First-principles data

* Na<sub>9</sub>Ir<sub>2</sub>O<sub>9</sub> in #2: r2SCAN density 4.53 g/cm³, cohesive energy 3.81 eV/atom
* Pt<sub>3</sub>Zn<sub>3</sub>Sn<sub>4</sub> in #229: r2SCAN density 10.55 g/cm³, energy above competing phases 93 meV/atom, cohesive energy 3.82 eV/atom, states at Fermi level 0.21 per eV per atom
* lanthanum orthoborate in #167: PBE density 4.62 g/cm³, energy above competing phases 35 meV/atom, cohesive energy 7.02 eV/atom [experimental value: LaBO3 (high-temperature monoclinic, P21/m): density = 5.06 g/cm³ (directly measured density)]
* AsOF in P31: r2SCAN density 2.92 g/cm³, cohesive energy 3.88 eV/atom